DFT results

Compound & Symmetry & Case & Functional & Remark & Substitutional energy [eV] \\
\hline
NbV$_2$ & Fd$\bar{3}$m & W-on-Nb substitution, 1 in 8 & PBEsol & - & -0.1 \\
Cu$_2$ZnGeTe$_4$ & I$\bar{4}$2m & Ca-on-Cu substitution, 1 in 10 & LDA & doubtful: it includes the strain energy of another functional's geometry & -2.0 \\